First-principles data

## Co (Fm3̄m, cubic), Ar at an interstitial site (Arᵢ), ferromagnetic, other low-energy site, Ar kicks out a host Co atom and occupies its site, Ar coordinated by 13 Co, host Co displaced off lattice sites, 0.08 Å from the nearest ideal Co site
RPBE results
nearest Ar–Co separation: 2.58 Å